compound & space group & method & remark & result \\
\hline
trigonal Al$_2$BPAs$_2$ & P3m1 & r2SCAN & - & hole effective mass m$_h$* harmonically averaged over directions 0.266 m_0 \\
tetragonal Ga$_4$BAs$_5$ & I$\bar{4}$m2 & PBEsol & - & hole effective mass m$_h$* harmonically averaged over directions 0.103 m_0; G$_H$ 49.32 GPa; Young's modulus E in the Hill approximation 122.3 GPa; C11 149.7 GPa; C12 28.36 GPa \\
monoclinic Pt$_2$Ge$_2$TeS & P2$_1$ & PBEsol & doubtful: the gap is so narrow that the bands may be inverted & hole effective mass m$_h$* harmonically averaged over directions 0.207 m_0 \\
cubic KLiSO$_4$ & F$\bar{4}$3m & vdW-DF2 & doubtful & hole effective mass m$_h$* harmonically averaged over directions 2.633 m_0 \\
Ti2Sn2PtS10 & P-3m1 & r²SCAN+rVV10 & - & hole effective mass m$_h$* harmonically averaged over directions 1.314 m_0 \\
trigonal KNaZn$_2$P$_2$ & P$\bar{3}$m1 & PBEsol & - & hole effective mass m$_h$* harmonically averaged over directions 0.199 m_0; G$_H$ 30.30 GPa; Young's modulus E in the Hill approximation 73.79 GPa; C11 140.3 GPa; C12 42.04 GPa \\
orthorhombic Al$_3$InPAsSb$_2$ & Amm2 & r2SCAN & - & hole effective mass m$_h$* harmonically averaged over directions 0.213 m_0 \\
orthorhombic CsRbO$_2$ & Imm2 & mBJ & - & hole effective mass m$_h$* harmonically averaged over directions 2.646 m_0 \\
Rb2ThPbSeS3 & Pm & r²SCAN+SOC & doubtful & hole effective mass m$_h$* harmonically averaged over directions 0.634 m_0 \\
orthorhombic InGaMgO$_4$ & Imma & LDA & - & hole effective mass m$_h$* harmonically averaged over directions 1.306 m_0 \\
orthorhombic BeSnPAs & I2$_1$2$_1$2$_1$ & r2SCAN & - & hole effective mass m$_h$* harmonically averaged over directions 0.204 m_0; G$_H$ 50.54 GPa; Young's modulus E in the Hill approximation 123.4 GPa; VRH Poisson's ratio 0.221; longitudinal wave velocity of the polycrystalline aggregate 5.533 km s⁻¹ \\
tetragonal LiBiTi$_2$O$_6$ & P4mm & TASK & - & hole effective mass m$_h$* harmonically averaged over directions 0.617 m_0 \\